{"compound": "NiSi2", "space_group": "Fm-3m, cubic", "system": "C at a vacancy trap on the Si sublattice", "method": "RPBE on rescaled r2SCAN geometries", "remark": "not checked against measurements", "log₁₀ c_v for 50% C trapping at 100 °C (c_v in vacancies per host atom)": -11.9, "log₁₀ c_v for 50% C trapping at 400 °C (c_v in vacancies per host atom)": -6.5, "log₁₀ c_v for 50% C trapping at 800 °C (c_v in vacancies per host atom)": -4.0}
{"compound": "NbN", "space_group": "P-6m2, hexagonal", "system": "C at a vacancy trap on the N sublattice", "method": "RPBE on rescaled r2SCAN geometries", "remark": "not checked against measurements", "log₁₀ c_v for 50% C trapping at 100 °C (c_v in vacancies per host atom)": -100.2, "log₁₀ c_v for 50% C trapping at 400 °C (c_v in vacancies per host atom)": -55.4, "log₁₀ c_v for 50% C trapping at 800 °C (c_v in vacancies per host atom)": -34.6}
{"compound": "WN", "space_group": "Pm-3m, cubic", "system": "C at a vacancy trap on the N sublattice", "method": "DFT (r2SCAN)", "remark": "not checked against measurements", "log₁₀ c_v for 50% C trapping at 100 °C (c_v in vacancies per host atom)": -15.5, "log₁₀ c_v for 50% C trapping at 400 °C (c_v in vacancies per host atom)": -8.9, "log₁₀ c_v for 50% C trapping at 800 °C (c_v in vacancies per host atom)": -5.9}